{"formula": "Pt2ZnGa2Ge", "sg": "#62", "xc": "r²SCAN", "formation energy [eV per atom]": -0.52}
{"formula": "MnCoGe2", "sg": "#4", "xc": "r²SCAN", "formation energy [eV per atom]": -0.01}